Computed values

Task: estimate the PBE result for Al₂Fe₆Ho₃ in Im-3m.
Answer: formation energy -0.20 eV per atom

Task: estimate the PBE result for Br₃InMn in R3m (remark: not the ground state; doubtful: it includes the strain energy of another functional's geometry).
Answer: formation energy -0.80 eV per atom